DFT results

Sb2Se3, I substituting for Se (site 1 of 3) in a sheet, 16.7% I by r2SCAN (remark: doubtful) => electron affinity 4.30 eV